DFT results

compound, case, theory, remark, result
"Si(100)-(2×1), with one F on each dimer atom", "etch step (*Ge)2SiF2 + F2(g) → (*Ge)SiF3 + *GeF (F2 breaking the Si-Ge back bond; once the site has reacted with 1 F2; Ge in place of two of the site's Si neighbours), 1.18 nm² cell", rev-vdW-DF2//r2SCAN+rVV10, not checked against measurements, ΔE_ads before reaction (negative if bound) -0.10 eV; energy of the product relative to the separated reactants -6.82 eV
(101) surface of α-cristobalite SiO₂ with a single-silanol density of 4.9 nm⁻², "etch step (*O)3Si(OCH3) + H2O(g) → (*O)3Si(OH) + CH3OH(g) (H2O replacing OCH3), simulation box with 1.63 nm² in-plane area", HSE06-D3(BJ)//r2SCAN+rVV10 with a CCSD(T) cluster correction, not checked against measurements, ΔE_ads prior to reaction (< 0 when bound) -0.68 eV; net energy change from isolated reactants to isolated products 0.15 eV; final-state energy relative to the separated reactants (products still adsorbed) -0.50 eV; desorption energy E_des of the volatile product 0.65 eV